Calculated properties

transition-state theory on HSE06-D3(BJ)//r2SCAN+rVV10 predicts that the reaction N-H* + Mo(MeCp)(CO)2(NO) → N-Mo(CO)2(NO)* + MeCpH (Mo(MeCp)(CO)2(NO) = dicarbonyl(methylcyclopentadienyl)(nitrosyl)molybdenum) at a full inhibitor layer of acetylacetone (enol) (bound by Hacac + NH2* → C5H7O2* + NH3; 3.4 per nm²) on amorphous Si3N4 with 4.3 NH2 and 4.3 NH per nm² (1.16 nm² cell, gas at 10 Pa) (remark: not checked against measurements; from a constrained structure, not a true saddle; its edge-sharing tetrahedra may be unusually reactive; one patch of a glass that a learned potential made; the slab has a lower form; with estimated vibrations) has a log10 of the rate constant from the adsorbed state in s⁻¹ at 250 °C of -43.2.
transition-state theory on optB88-vdW//r2SCAN+rVV10 predicts that the reaction [C2H5O]* + Mo(PhEt)2 → [C2H5O]Mo(PhEt)* + PhEt (Mo(PhEt)2 = bis(ethylbenzene)molybdenum) at a full inhibitor layer of ethanol (bound by EtOH → C2H5O* + ½ H2; 5.9 per nm²) on bare Mo(110) surface (1.54 nm² cell, gas at 10 Pa) (remark: not checked against measurements; from a constrained structure, not a true saddle; with estimated vibrations) has a log10 of the rate constant from the adsorbed state in s⁻¹ at 250 °C of -24.3.
transition-state theory on HSE06-D3(BJ)//r2SCAN+rVV10 gives the reaction O-H* + HfCl4 → O-HfCl3* + HCl at a full inhibitor layer of butylphosphonic acid (bound by BuPO3H2 + OH* → PC4H10O3* + H2O; 4.5 per nm²) on hydroxylated m-ZrO2(-111) slab carrying 4.5 bridging OH per nm² (1.33 nm² cell, gas at 10 Pa) (remark: not checked against measurements; from a constrained structure, not a true saddle; the reference layer relaxed to a lower form; with estimated vibrations) a log10 of the rate constant from the adsorbed state in s⁻¹ at 250 °C of -33.0.
transition-state theory on ωB97M-V//r2SCAN+rVV10 predicts that the reaction O-H* + HfCl4 → O-HfCl3* + HCl at a full inhibitor layer of butylphosphonic acid (bound by BuPO3H2 + OH* → PC4H10O3* + H2O; 3.4 per nm²) on a-SiO2 slab with 4.1 surface OH per nm² (1.45 nm² cell, gas at 10 Pa) (remark: not checked against measurements; an unconfirmed saddle; one patch of a glass that a learned potential made; the slab has a lower form; with estimated vibrations) has a log10 of the rate constant from the adsorbed state in s⁻¹ at 250 °C of -10.8.
transition-state theory on HSE06-D3(BJ)//r2SCAN+rVV10 predicts that the reaction MoCl5 → MoCl4* + Cl* at a full inhibitor layer of acetic acid (bound by AcOH + OH* → C2H3O2* + H2O; 6.7 per nm²), less one molecule per cell, on amorphous HfO2 with 6.7 OH per nm² (1.19 nm² cell, gas at 10 Pa) (remark: not checked against measurements; a higher saddle may lie on the way; an unconfirmed saddle; one patch of a glass that a learned potential made; with estimated vibrations) has a log10 of the rate constant from the adsorbed state in s⁻¹ at 400 °C of -15.5.
transition-state theory on ωB97M-V//r2SCAN+rVV10 predicts that the reaction BuSH → SBu* + H* (by S-H scission, opening one of the surface's Si-Si bonds; BuSH = butanethiol) on Si(110) slab with one H adsorbed on each Si atom of the top layer (1.25 nm² cell, gas at 10 Pa) (remark: r2SCAN+rVV10 missed its lab check on sticking probabilities) has a log10 of the rate constant from the adsorbed state in s⁻¹ at 250 °C of -5.4.
transition-state theory on optB88-vdW//r2SCAN+rVV10 predicts that the reaction [C6H13S]* + Ru(EtCp)2 → EtCp* + [C6H13S]Ru(EtCp) (Ru(EtCp)2 = bis(ethylcyclopentadienyl)ruthenium) at a full inhibitor layer of hexanethiol (bound by HexSH → C6H13S* + ½ H2; 5.6 per nm²) on clean TiN (100) facet (1.78 nm² cell, gas at 10 Pa) (remark: not checked against measurements; a surface atom is drawn up, over an unknown barrier; from a constrained structure, not a true saddle; its electronic state is in doubt; with estimated vibrations) has a log10 of the rate constant from the adsorbed state in s⁻¹ at 250 °C of -88.9.
transition-state theory on optB88-vdW//r2SCAN+rVV10 gives the reaction Ru(dmbd)(CO)3 → Ru(dmbd)(CO)3* (between the inhibitors; Ru(dmbd)(CO)3 = tricarbonyl(2,3-dimethylbutadiene)ruthenium) at a full inhibitor layer of butanal (bound by butanal → C4H7O* + ½ H2; 3.8 per nm²), less one molecule per cell, on bare Ru(0001) surface (1.57 nm² cell, gas at 10 Pa) (remark: not checked against measurements; from a constrained structure, not a true saddle; the inhibitors move aside, over an unknown barrier; the top may be a constrained point on the way into the layer; with estimated vibrations) a log10 of the rate constant from the adsorbed state in s⁻¹ at 250 °C of 2.8.
transition-state theory on rev-vdW-DF2//r2SCAN+rVV10 gives the reaction MeSH → SMe* + H* (by S-H scission; MeSH = methanethiol) on amorphous Al2O3 with 7.2 OH per nm² (1.11 nm² cell, gas at 10 Pa) (remark: this method missed its lab check on sticking probabilities; one patch of a glass that a learned potential made; the slab has a lower form; with estimated vibrations) a log10 of the rate constant from the adsorbed state in s⁻¹ at 250 °C of 6.5.
transition-state theory on HSE06-D3(BJ)//r2SCAN+rVV10 predicts that the reaction MoCl5 → MoCl4* + Cl* at a full inhibitor layer of ethanol (bound by EtOH + OH* → C2H5O* + H2O; 4.1 per nm²), less one molecule per cell, on a-TiO2 slab with 4.1 surface OH per nm² (1.46 nm² cell, gas at 10 Pa) (remark: not checked against measurements; from a constrained structure, not a true saddle; one patch of a glass that a learned potential made; the constraint may raise the top; with estimated vibrations) has a log10 of the rate constant from the adsorbed state in s⁻¹ at 400 °C of 12.1.
transition-state theory on optB88-vdW//r2SCAN+rVV10 predicts that the reaction [C5H7O2]* + Mo(NtBu)2(NMe2)2 → NMe2* + [C5H7O2]Mo(NtBu)2(NMe2)* (Mo(NtBu)2(NMe2)2 = bis(tert-butylimido)bis(dimethylamido)molybdenum) at a full inhibitor layer of acetylacetone (enol) (bound by Hacac → C5H7O2* + ½ H2; 2.7 per nm²), less one molecule per cell, on bare W(110) surface (1.48 nm² cell, gas at 10 Pa) (remark: not checked against measurements; from a constrained structure, not a true saddle; with estimated vibrations) has a log10 of the rate constant from the adsorbed state in s⁻¹ at 250 °C of -5.4.
transition-state theory on optB88-vdW//r2SCAN+rVV10 gives the reaction Hf(NMe2)4 → Hf(NMe2)3* + NMe2* (Hf(NMe2)4 = tetrakis(dimethylamido)hafnium) at a full inhibitor layer of aniline (bound by aniline + OH* → C6H6N* + H2O; 4.2 per nm²) on Cu2O(100) with 5.6 bridging OH/nm² (model of native copper oxide) (1.43 nm² cell, gas at 10 Pa) (remark: not checked against measurements; from a constrained structure, not a true saddle; with estimated vibrations) a log10 of the rate constant from the adsorbed state in s⁻¹ at 250 °C of -43.9.
transition-state theory on rev-vdW-DF2//r2SCAN+rVV10 predicts that the reaction Hf(NMe2)4 → Hf(NMe2)3* + NMe2* (Hf(NMe2)4 = tetrakis(dimethylamido)hafnium) at a full inhibitor layer of (dimethylamino)trimethylsilane (bound by SiMe3(NMe2) + H* → SiC3H9* + C2H7N; 2.7 per nm²), less one molecule per cell, on OH-terminated a-MoO3 (4.1 OH/nm²) as a model for molybdenum native oxide (1.46 nm² cell, gas at 10 Pa) (remark: not checked against measurements; from a constrained structure, not a true saddle; one patch of a glass that a learned potential made; with estimated vibrations) has a log10 of the rate constant from the adsorbed state in s⁻¹ at 250 °C of -0.5.
transition-state theory on rev-vdW-DF2//r2SCAN+rVV10 gives the reaction HfCp(NMe2)3 → Hf(C5H5)(NMe2)2* + NMe2* (HfCp(NMe2)3 = (cyclopentadienyl)tris(dimethylamido)hafnium) at a full inhibitor layer of 1,2,4-triazole (bound by triazole → C2H2N3* + ½ H2; 5.4 per nm²) on bare Cu(111) surface (1.48 nm² cell, gas at 10 Pa) (remark: not checked against measurements; a lower path may exist; an unconfirmed saddle; the inhibitors move aside, over an unknown barrier; with estimated vibrations) a log10 of the rate constant from the adsorbed state in s⁻¹ at 250 °C of -14.9.